Calculated properties

| compound | symmetry | theory | result |
|---|---|---|---|
| Nb4Si3GeSe4 | I-42m | r2SCAN+rVV10 | D(E) averaged from about 0.4 eV below to about 0.4 eV above EF 0.410 states/eV per atom |
| Nb4CoIr3 | I4/mmm | DFT-PBEsol | D(E) averaged from about 0.4 eV below to about 0.4 eV above EF 0.910 states/eV per atom; Hill shear modulus 102.7 GPa; E_Hill 273.0 GPa; maximum zone-centre phonon frequency ω_max of the modelled cell 257.4 cm^-1; energy of mixing ΔE_mix (reference states: NbIr and NbCo, both in space group P4/mmm) 14.10 meV per atom; ν (Hill average) 0.329 |
| Pd5PtAg2 | P2/m | DFT (LDA) | D(E) averaged from about 0.4 eV below to about 0.4 eV above EF 1.290 states/eV per atom |
| C15 ZrCr2 | Fd-3m | WC | D(E) averaged from about 0.4 eV below to about 0.4 eV above EF 0.855 states/eV per atom |